First-principles data

compound & theory & Fermi-surface average of vF [10⁵ m/s] \\
\hline
CsCl-type RhMg & DFT-LDA & 5.570 \\